First-principles data

a-InGaZnO$_{4}$, O atom (bonded to 2 Ga and 1 Zn; 2.73 Å from the defect) at an O vacancy holding one H (charge -1; as H on metal; the missing O was bonded to 1 In, 1 Ga and 1 Zn; nearest metals In at 1.5 Å, Ga at 1.6 Å, Ga at 2.6 Å, Ga at 3.5 Å and Ga at 3.6 Å) / r2SCAN (remark: such values missed their lab check; a learned potential made the glass; the structure isn't a minimum in HSE06; metals trap two of the electrons, and in HSE06 such forms are almost never as stable as charge +1) / quadrupole coupling C_Q of ¹⁷O 4.13 MHz / field-gradient asymmetry η 0.42
otherwise H-covered Si(110), band of the P-H stretch of PH2 bonded to Si (2 modes per cell) at the reacting site after the step PH3(g) → PH2* + H* (at two bonded surface atoms (bare Si and bare Si)), 1.3 nm² cell / rev-vdW-DF2 (remark: not checked against measurements; the product may have lower forms) / infrared intensity (per cell, field normal to the surface) 0.4 km/mol